Calculated properties

GGA-PBE predicts that tetragonal ordered PbCdSe$_{1.5}$S$_{0.5}$ [I4/mmm] (remark: doubtful: it includes the strain energy of another functional's geometry) has an energy relative to the composition-weighted average of PbCdS$_{2}$ and PbCdSe$_{2}$ in their P4/mmm forms of -0.636 meV/atom.